{"formula": "orthorhombic Sn3GeSi2", "sg": "Imm2", "case": "(010) facet, slab thickness 4.3 Å, H-passivated", "xc": "revPBE", "ionization potential [eV]": 4.34}
{"formula": "Si2N2O", "case": "film, in (010) orientation,, thickness ~8 Å, Sb replacing the outermost N atoms", "xc": "HSE06@PBE", "ionization potential [eV]": 4.55}
{"formula": "rhombohedral GeSi3", "sg": "R3m", "case": "(11-20) facet, slab thickness 7.8 Å, H-passivated", "xc": "PBE", "ionization potential [eV]": 4.65}
{"formula": "orthorhombic ZnSb", "sg": "Pbca", "case": "(010) surface, 7.7 Å film", "xc": "PBE0@PBE", "ionization potential [eV]": 5.12}